According to r²SCAN+rVV10, a surface O atom (bonded to Ga, and to Si of the adsorbate; 0.4 Å above the adsorbate-free surface's top heavy atom) beside the adsorbed product of the step O-H* + SiMe3(NMe2) → O-SiMe3* + HNMe2 on a-InGaZnO4 (6.9 OH/nm²) (θ = 0.86 nm⁻²) (remark: one small patch, and a learned potential made the glass; the surface is metastable, as it has a lower form; the product may have lower forms) has a bond length O-Ga of 1.77 Å and a bond length O-Si (to the adsorbate) of 1.63 Å.